First-principles data

harmonic transition-state theory on RPBE//rev-vdW-DF2 gives the reaction Ir(CH2CHCH2)(CO)3* → Ir(CO)3* + CH2CHCH2* on Ir(111) precovered with 5.6 CO per nm² (1.61 nm² cell) (remark: a bond is so stretched that an adsorbate may be little more than its pieces; a ligand is bound by another atom than usual; an adsorbed state may be short-lived; the barrier may be far too high, as the path may not begin at the reactant's lowest pose; may be too fast, as any rise to the separated fragments isn't counted) a 200 °C forward rate constant, log10(k/s⁻¹) of -2.2, a 300 °C forward rate constant, log10(k/s⁻¹) of 0.5 and a 400 °C forward rate constant, log10(k/s⁻¹) of 2.3. harmonic transition-state theory on rev-vdW-DF2 predicts that (CH<sub>3</sub>)<sub>3</sub>CNH<sub>2</sub>* → (CH<sub>3</sub>)<sub>3</sub>CNH* + H* on Mo(110), 1.1 C6H5CH3 per nm² precoverage (1.75 nm² of surface per periodic cell) (remark: this method missed its lab check on clean surfaces' barriers; may be too fast, as any rise to the separated fragments isn't counted) has a 200 °C forward rate constant, log10(k/s⁻¹) of 7.8, a 300 °C forward rate constant, log10(k/s⁻¹) of 8.6 and a 400 °C forward rate constant, log10(k/s⁻¹) of 9.3. harmonic transition-state theory on RPBE//rev-vdW-DF2 gives the reaction RhCl(PF₃)₂* + B* → Rh(PF₃)₂* + BCl* on the Rh(100) surface (remark: a bond is so stretched that an adsorbate may be little more than its pieces; the barrier may be far too high, as the path may not begin at the reactant's lowest pose) a 200 °C forward rate constant per site at unit coverages, log10(k/s⁻¹) of 4.7, a 300 °C forward rate constant per site at unit coverages, log10(k/s⁻¹) of 6.1 and a 400 °C forward rate constant per site at unit coverages, log10(k/s⁻¹) of 7.0. harmonic transition-state theory on optB88-vdW//rev-vdW-DF2 predicts that CH<sub>3</sub>CH(CH<sub>3</sub>)OH(ads) → CH<sub>3</sub>CH(CH<sub>3</sub>)O(ads) + H(ads) on MeCp-covered Ru(0001) (1.9 MeCp/nm²) (1.59 nm² of surface per periodic cell) (remark: the same calculation in rev-vdW-DF2 missed its lab check on clean surfaces' barriers; may be too fast, as any rise to the separated fragments isn't counted) has a 200 °C forward rate constant, log10(k/s⁻¹) of 8.2, a 300 °C forward rate constant, log10(k/s⁻¹) of 9.0 and a 400 °C forward rate constant, log10(k/s⁻¹) of 9.6.